DFT results

- Ag₂CuSn (P3m1): DFT-LDA calculated band gap 0.0 eV
- ordered LiTa₀.₅Nb₀.₅O₃ (C2), uniaxial [010] strain of +1%: HSE06@PBE calculated band gap 5.8 eV
- YScInN₃ (C2/m): DFT (PBE) calculated band gap 0.9 eV
- Pd3Au3Sn2 (R-3m), on the lattice of Co3Au3Sn2: AM05 calculated band gap 0.0 eV